Formula & Symmetry & System & Method & Remark & E$_{vac}$ − E$_F$ [eV] \\
\hline
(110)-oriented L21 YCu$_2$In surface & - & thickness t = 4.6 Å & DFT-PBEsol & - & 3.44 \\
Ta2BSe2 & - & S substituting for Se in a sheet, 1 in 14 & TASK & doubtful & 5.09 \\
(11-20)-oriented trigonal Cu$_3$Al surface & P3m1 & thickness t = 6.6 Å & DFT-r2SCAN & - & 4.38 \\
TaMo & I4/mmm & (110) surface, 14.4 Å film & DFT-HSE06 & - & 4.00 \\